Computed values

We ran PBEsol on the point defect S_I in a sheet of CdI₂ (doped with 4.17% sulfur, biaxially strained in-plane by +1%) and found that its net spin magnetic moment per cell is 1 μB and its largest on-site spin moment is 0.347 μB. We ran PBEsol on the point defect Pt_Fe in CdFe₂O₄ [I4₁/amd, no. 141] (1 out of 8) (remark: doubtful: the moment doesn't fit the electron count, so bands are partly filled on this k-mesh) and found that its net spin magnetic moment per cell is 4.939 μB and its largest on-site spin moment is 3.756 μB. When Al substituting for Ge (site 1 of 2) in HfTiGe2O8 [I-4m2] (1 in 4) is calculated with LDA (remark: doubtful), the net spin magnetic moment per cell is 0.227 μB and the largest on-site spin moment is 0.026 μB. We ran vdW-DF-cx on the point defect As_S in Li₄SSe [R-3m, no. 166] (25% As-doped) and found that its net spin magnetic moment per cell is 1 μB and its largest on-site spin moment is 0.303 μB. We ran LDA on the point defect Sb_Ti in pyrophanite (MnTiO₃) (1 out of 8) and found that its net spin magnetic moment per cell is 1 μB and its largest on-site spin moment is 4.597 μB. We ran PBEsol on Bi substituting for Ge in Ge3Si3N8 [P-6] (1 in 6) (remark: doubtful) and found that its net spin magnetic moment per cell is 0.332 μB and its largest on-site spin moment is 0.067 μB. When the point defect Si_P in NbPO₅ [P4/nmm, no. 129] (1 out of 4) is calculated with WC (remark: doubtful), the net spin magnetic moment per cell is 0.002 μB and the largest on-site spin moment is 0.000 μB. When a neutral H interstitial in α-cristobalite SiO2 [P41212] (24-atom cell) is calculated with PBEsol, the net spin magnetic moment per cell is 1 μB.